{"compound": "Na₅LiS₆", "space_group": "Amm2", "system": "-1.5% biaxial strain parallel to (001)", "method": "r2SCAN meta-GGA", "effective mass of electrons [m_e]": 0.36}
{"compound": "27R-SiC", "observed": "SiC (alpha, wurtzite, P63mc): electron mass 0.6 m_e (300 K)", "method": "GFN1-xTB (tight binding)", "effective mass of electrons [m_e]": 0.57}
{"compound": "AlAsS₂Se₂", "space_group": "P4̄", "system": "uniaxially strained by +1% along [110]", "method": "PBE+D3(BJ)", "remark": "doubtful: the differences between the cells may be largely numerical noise or rounding", "effective mass of electrons [m_e]": 0.74}
{"compound": "BiGe₂GaSe₅", "space_group": "P3m1", "method": "r2SCAN meta-GGA", "remark": "doubtful: the gap is so narrow that the bands may be inverted", "effective mass of electrons [m_e]": 0.23}
{"compound": "Sn3S2Se4", "space_group": "P3m1", "system": "+1.5% uniaxial strain along [1-100], other dimensions held", "method": "r²SCAN+D3(BJ)", "effective mass of electrons [m_e]": 0.37}
{"compound": "ScGaAs₂", "space_group": "P3m1", "method": "rSCAN", "effective mass of electrons [m_e]": 0.80}
{"compound": "HfWO₅", "space_group": "I4mm", "system": "at 9 GPa", "method": "DFT (PBEsol)", "effective mass of electrons [m_e]": 0.42}
{"compound": "GaScO₃", "space_group": "Cm", "system": "lattice fixed to that of GaAlO₃", "method": "DFT-LDA", "effective mass of electrons [m_e]": 0.44}